[TPSS] PoSbBr [P3m1], sheet, 1-layer: theoretical E_g (direct) = 1.547 eV
[HSE06] TiTa2Ge6, (001) film, ~14 Å slab cut parallel to {0001} of the hexagonal parent structure, with Nb occupying the outermost Ta sites: theoretical band gap = 0.00 eV